According to DFT (r2SCAN), the (103) surface of Cs4BaP [P4/nmm] (remark: perhaps lowered by a distortion) has a surface formation energy of 0.1 J m-2. According to DFT (r2SCAN), the ZrHfO(302) surface [P2₁/c] has a surface formation energy of 2.0 J m-2. According to DFT (r2SCAN), the silver selenide(310) surface [I4₁32] (remark: perhaps lowered by a distortion) has a surface formation energy of 0.4 J m-2. According to DFT (r2SCAN), the lead orthosilicate(001) surface [P2₁/c] has a surface formation energy of 0.2 J m-2. According to DFT (r2SCAN), the (10-12) surface of Na2CaTi3W3FeCo5As9 [P31m] (no spin) (remark: may be polar) has a surface formation energy of 1.6 J m-2. According to DFT (r2SCAN), the ordered Hg₀.₂₅Cd₀.₅Zn₀.₂₅Sb(010) surface [P2₁] has a surface formation energy of 0.4 J m-2. According to r²SCAN+rVV10, the Hf₃CaS₆(131) surface [C2/m] has a surface formation energy of 0.7 J m-2. At the DFT (r2SCAN) level, the Ga₈NiCo(110) surface [P4/mmm] (spin-unpolarized) shows a surface formation energy of 0.9 J m-2. At the DFT (r2SCAN) level, the (40-1) surface of Sc2S3 [C2/m] (remark: may be polar) shows a surface formation energy of 0.5 J m-2. At the DFT (r2SCAN) level, the MgGe(101) surface [P4/mmm] shows a surface formation energy of 0.5 J m-2. According to DFT (r2SCAN), the Nb₂AlGdO₆(011) surface [Ima2] (remark: may be polar) has a surface formation energy of 1.8 J m-2. According to DFT (r2SCAN), the Al₂Mo(21-31) surface [P6₂22] has a surface formation energy of 1.8 J m-2. According to r²SCAN+rVV10, the In₆Cu₃TlGeTe₁₃(02-21) surface [R3] (remark: may be polar) has a surface formation energy of 0.5 J m-2. According to r²SCAN+rVV10, the In₂Cu₂Te₃I₂(10-1) surface [C2] has a surface formation energy of 0.2 J m-2. At the r²SCAN+rVV10 level, the (001) surface of LuS2 [C2/m] shows a surface formation energy of 0.4 J m-2. According to DFT (r2SCAN), the RhBO₃(11-23) surface [P6₃22] (remark: may be polar) has a surface formation energy of 1.7 J m-2. According to DFT (r2SCAN), the AlTlGeSiO₆(101) surface [I4₁/a] has a surface formation energy of 1.2 J m-2. According to DFT (r2SCAN), the (010) surface of Sc2NbB5 [Cmcm] has a surface formation energy of 0.8 J m-2. At the DFT (r2SCAN) level, the ZnCo₇B₄(311) surface [Amm2] shows a surface formation energy of 2.4 J m-2. According to DFT (r2SCAN), the SnLi₂Cs₂O₄(100) surface [P-1] has a surface formation energy of 0.4 J m-2. According to DFT (r2SCAN), the Y₂AsN(10-14) surface [R-3m] has a surface formation energy of 0.7 J m-2. At the DFT (r2SCAN) level, the (11-20) surface of GeO2 [P-62c] shows a surface formation energy of 1.0 J m-2. At the r²SCAN+rVV10 level, the CeBa₂S₄(110) surface [Pbam] shows a surface formation energy of 0.7 J m-2. According to DFT (r2SCAN), the (112) surface of Mn6AlSi [P4/mmm] has a surface formation energy of 1.8 J m-2.